MgCdGe2As4 in No. 82, +2% uniaxial deformation along [100] | HSE06 | theoretical electronic band gap 0.95 eV
Fr2BaPbF6 in No. 146 | B3LYP+SOC | theoretical electronic band gap 6.01 eV
TiSiO4 in P2/c | PBE0 | theoretical electronic band gap 4.66 eV
Cu2GeTe3 in No. 44, -2.25% uniaxial deformation along [001] | HISS | theoretical electronic band gap 0.00 eV